Computed values

An O atom (bonded to 4 In; 2.88 Å from the defect) at interstitial H (charge -1; as a hydroxyl; nearest metals In at 2.5 Å, In at 2.5 Å, In at 2.6 Å, In at 2.8 Å and In at 3.2 Å) in amorphous indium gallium oxide with an atomic In:Ga ratio of 3:1 was studied in r2SCAN (remark: not checked against measurements; a learned potential made the glass; metals trap two of the electrons, and in HSE06 such forms are almost never as stable as charge +1; includes a lasting rearrangement of the glass; without the cell's charged background, about 0.2 eV higher per unit of positive charge; with the core hole its sign may differ), where its initial-state O 1s core-level binding energy shift relative to the O average in the defect-free film equals 0.00 eV and its initial-state O 1s core-level shift (CLS) from the same atom's binding energy in the pristine structure equals -0.04 eV.

Within r2SCAN, an O atom (bonded to 4 Zn; 4.00 Å from the defect) at an O vacancy (charge +2; the missing O was bonded to 4 Zn; nearest metals Zn at 1.5 Å, Zn at 1.9 Å, Zn at 2.8 Å, Zn at 2.9 Å and Zn at 3.0 Å) in amorphous In-Zn oxide (In:Zn = 1:3) (remark: not checked against measurements; a learned potential made the glass; includes a lasting rearrangement of the glass; without the cell's charged background, about 0.2 eV higher per unit of positive charge; with the core hole its sign may differ) is found to have an initial-state O 1s core-level binding energy shift relative to the O average in the defect-free film of 0.07 eV and an initial-state O 1s core-level shift (CLS) from the same atom's binding energy in the pristine structure of 0.34 eV.

Within r2SCAN, an O atom (bonded to 2 In, 1 Ga and 1 Zn; 2.92 Å from the defect) at an O vacancy holding one H (charge +1; as H on metal; the missing O was bonded to 2 In and 2 Zn; nearest metals In at 1.9 Å, Zn at 2.0 Å, Zn at 2.2 Å, In at 3.0 Å and Ga at 3.0 Å) in amorphous mixed oxide of indium, gallium and zinc in the atomic proportions 1:1:4 (remark: not checked against measurements; a learned potential made the glass; without the cell's charged background, about 0.2 eV higher per unit of positive charge; with the core hole its sign may differ) is found to have an initial-state O 1s core-level binding energy shift relative to the O average in the defect-free film of 0.25 eV and an initial-state O 1s core-level shift (CLS) from the same atom's binding energy in the pristine structure of 0.24 eV.

An O atom (bonded to 2 In and 2 Ga; 3.52 Å from the defect) at interstitial H (charge -1; as a hydroxyl; nearest metals Ga at 2.6 Å, In at 2.7 Å, In at 2.8 Å, In at 3.0 Å and In at 3.4 Å) in amorphous In-Ga-Zn oxide (In:Ga:Zn = 3:2:1) was studied in r2SCAN (remark: not checked against measurements; a learned potential made the glass; it may ionize in a larger cell; metals trap two of the electrons, and in HSE06 such forms are almost never as stable as charge +1; without the cell's charged background, about 0.2 eV higher per unit of positive charge; with the core hole its sign may differ), where its initial-state O 1s core-level binding energy shift relative to the O average in the defect-free film equals -0.13 eV and its initial-state O 1s core-level shift (CLS) from the same atom's binding energy in the pristine structure equals 0.02 eV.

An O atom (bonded to 2 In and 1 Ga; 3.16 Å from the defect) at an O vacancy holding two H (charge +2; as one H on metal and a hydroxyl; the missing O was bonded to 2 In and 1 Ga; nearest metals Ga at 1.8 Å, In at 2.1 Å, In at 2.5 Å, Ga at 2.9 Å and Zn at 3.1 Å) in amorphous In-Ga-Zn oxide (In:Ga:Zn = 2:3:1) was studied in r2SCAN (remark: not checked against measurements; a learned potential made the glass; without the cell's charged background, about 0.2 eV higher per unit of positive charge; with the core hole its sign may differ), where its initial-state O 1s core-level binding energy shift relative to the O average in the defect-free film equals 0.02 eV and its initial-state O 1s core-level shift (CLS) from the same atom's binding energy in the pristine structure equals 0.27 eV.

Within r2SCAN, an O atom (bonded to 1 In and 2 Ga; 2.61 Å from the defect) at an O vacancy with one H 3.1 Å away (charge -1; as H on metal; the missing O was bonded to 1 In, 2 Ga and 1 Zn; the metals nearest to the vacant site are Zn at 1.6 Å, In at 2.0 Å, Ga at 2.3 Å, In at 3.2 Å and Ga at 3.4 Å) in underdense amorphous InGaZnO<sub>4</sub> of density 5.24 g/cm³ (remark: not checked against measurements; a learned potential made the glass; it may ionize in a larger cell; metals trap two of the electrons, and in HSE06 such forms are almost never as stable as charge +1; without the cell's charged background, about 0.2 eV higher per unit of positive charge; with the core hole its sign may differ) is found to have an initial-state O 1s core-level binding energy shift relative to the O average in the defect-free film of 0.19 eV and an initial-state O 1s core-level shift (CLS) from the same atom's binding energy in the pristine structure of 0.23 eV.

Within r2SCAN, an O atom (bonded to 3 Ga; 3.88 Å from the defect) at interstitial H (charge -1; as H on metal; nearest metals Zn at 1.8 Å, In at 2.0 Å, Zn at 2.6 Å, Ga at 2.8 Å and Ga at 2.9 Å) in amorphous In-Ga-Zn oxide (In:Ga:Zn = 1:3:2) (remark: not checked against measurements; a learned potential made the glass; usually not the lowest form at this charge; without the cell's charged background, about 0.2 eV higher per unit of positive charge; with the core hole its sign may differ) is found to have an initial-state O 1s core-level binding energy shift relative to the O average in the defect-free film of 0.16 eV and an initial-state O 1s core-level shift (CLS) from the same atom's binding energy in the pristine structure of 0.00 eV.

An O atom (bonded to 1 In and 2 Ga; 2.84 Å from the defect) at an O vacancy holding two H (charge 0; as two H on metals; the missing O was bonded to 2 Ga; nearest metals Ga at 1.7 Å, Ga at 1.9 Å, Ga at 2.6 Å, In at 3.4 Å and In at 3.5 Å) in amorphous indium gallium oxide with an atomic In:Ga ratio of 1:2 was studied in r2SCAN (remark: not checked against measurements; a learned potential made the glass; includes a lasting rearrangement of the glass; with the core hole its sign may differ), where its initial-state O 1s core-level binding energy shift relative to the O average in the defect-free film equals 0.51 eV and its initial-state O 1s core-level shift (CLS) from the same atom's binding energy in the pristine structure equals 0.04 eV.